Computed values

At the r²SCAN level, cubic Rb2S (remark: doubtful) shows an orientationally averaged effective hole mass (harmonic average) of 2.825 m_0.
According to DFT-LDA, K4ZnAs2 in R-3m (at 1.5 GPa) (remark: doubtful) has an orientationally averaged effective hole mass (harmonic average) of 2.253 m_0.
At the GGA-PBE level, YInN2 in No. 156 (remark: doubtful) shows an orientationally averaged effective hole mass (harmonic average) of 1.713 m_0.
At the r²SCAN level, AlBN2 in No. 156 shows an orientationally averaged effective hole mass (harmonic average) of 0.803 m_0.
At the mBJ level, wurtzite BP in P63mc shows an orientationally averaged effective hole mass (harmonic average) of 0.393 m_0.
According to r²SCAN, ordered Ga0.5Al0.5Sb in No. 115 (+1.2% (001) biaxial strain) has an orientationally averaged effective hole mass (harmonic average) of 0.121 m_0, an E_strain of 2.217 meV/atom and an average in-plane stress (tensile positive) of 1.025 GPa.
At the GGA-PBEsol level, LiBGeSe4 in I-4 (remark: doubtful) shows an orientationally averaged effective hole mass (harmonic average) of 0.695 m_0.
At the r²SCAN level, Ga2AlP2As in No. 119 shows an orientationally averaged effective hole mass (harmonic average) of 0.250 m_0.
At the GGA-PBE level, ordered Ga0.5Al0.5P in No. 115 (+1.2% (110) biaxial strain) shows an orientationally averaged effective hole mass (harmonic average) of 0.271 m_0.
At the GLLB-SC level, antifluorite Li2Se in Fm-3m shows an orientationally averaged effective hole mass (harmonic average) of 0.667 m_0.
According to DFT-LDA, BeCdSSe in No. 156 (-2.25% (0001) biaxial strain, out-of-plane dimension fixed) has an orientationally averaged effective hole mass (harmonic average) of 0.304 m_0.
At the GGA-PBE level, cubic Li3Sb (+0.8% uniaxial strain parallel to [110]) shows an orientationally averaged effective hole mass (harmonic average) of 0.281 m_0.